Calculated properties

| crystal | system | method | remark | result |
|---|---|---|---|---|
| VO + Br⁺ + 2e⁻ channel in the electron ionization of gas-phase VOBr | - | PBE0-D3(BJ)//ωB97X-D3(BJ) | not checked against measurements | thermochemical threshold energy at 0 K 15.45 eV |
| dissociation of adsorbed PF$_{2}$ into adsorbed PF and F on Ru(0001) | - | rev-vdW-DF2 | - | P-F distance in the transition state (breaking bond) 2.14 Å; magnitude of the transition state's imaginary frequency (rigid slab) 253 cm-1; net Bader charge on the adsorbate in the transition state -0.48 e; zero-point correction to the forward barrier -0.04 eV |
| B-doped wurtzite Ga$_{0.75}$Sc$_{0.25}$N with B on 2.08% of cation sites | cell and ions relaxed to zero stress, one Ga$_{35}$Sc$_{12}$BN$_{48}$ SQS cell, single ferroelectric domain | r²SCAN | not checked against measurements | elastic constant C11 302 GPa; elastic constant C12 140 GPa; elastic constant C13 119 GPa; elastic constant C33 268 GPa; elastic constant C44 83 GPa |
| amorphous SiO2 with 4.1 OH per nm² | tricarbonyl(trimethylenemethane)ruthenium adsorbed on a full inhibitor layer of benzotriazole (bound by benzotriazole + OH* → C6H4N3* + H2O; 2.1 per nm²), less one molecule per cell,, 1.45 nm² cell | rev-vdW-DF2//r2SCAN+rVV10 | not checked against measurements; one patch of a glass that a learned potential made; the reference layer relaxed to a lower form; the slab has a lower form | molecular adsorption energy (negative if bound) -0.67 eV |